DFT results

formula & system & functional & remark & result \\
\hline
dried amorphous SiO2, with strained, exposed Si and 1.4 free OH per nm² & C atom (bonded to H, 2 C and Mg; C-C 1.42 Å, C-Mg 2.33 Å; one of 5 alike) of intact adsorbed MgCp2, coverage 0.69 per nm² & r2SCAN+rVV10 & one small patch, and a learned potential made the glass; the surface is metastable, as it has a lower form; partly dissociated, with a bond stretched by over 18%; at best metastable, as a reacted form is lower & carbon–hydrogen bond length 1.08 Å; height relative to the topmost heavy atom of the surface before adsorption 2.4 Å \\
fluorinated m-HfO2(-111) slab with 18.3 F atoms per nm² of surface & C atom (bonded to 3 H and C) of intact adsorbed AlMe2(OiPr), coverage 0.76 per nm² & r2SCAN+rVV10 & the surface is metastable, as it has a lower form; a bond of the surface opens & carbon–hydrogen bond length 1.09 Å; bond length d(C-C) 1.51 Å; height relative to the topmost heavy atom of the surface before adsorption 3.9 Å \\